## cubic indium germanate (space group Fd3̄m)
DFT (r2SCAN) results
CBM In(s) fraction: 52.9 %